DFT results

non-crystalline TiO<sub>2</sub> with 4.1 surface OH groups per square nanometer, reaction C2H3O2* + H2 → AcOH + H* at a full inhibitor layer of acetic acid (bound by AcOH + OH* → C2H3O2* + H2O; 4.1 per nm²), 1.46 nm² cell
functional: r2SCAN+rVV10
remark: one patch of a glass that a learned potential made
H-Ti distance of the bond formed in the reaction, in the product geometry: 1.71 Å